Simulation summary

WMoTe2S2, sheet
functional: PET-OMAD-S (machine-learned potential)
ΔE_mix vs. isostructural 2D WMoTe₄ and 2D WMoS₄: -78.67 meV per atom